Computed values

## Li3Ta8Ir8Al3Sn5 (Cm)
r2SCAN meta-GGA results
ρ_calc: 12.99 g cm⁻³
energy relative to competing phases: 20 meV atom⁻¹
cohesive energy Ec: 6.30 eV per atom